Calculated properties

Ba₄ZnO (barium zinc oxide) (Cmcm), (1 1 0) slab
functional: r²SCAN
work function: 2.3 eV

TbCu₄In intermetallic (F4̄3m)
functional: r²SCAN
remark: 4f levels left out
calculated Eg: 0.0 eV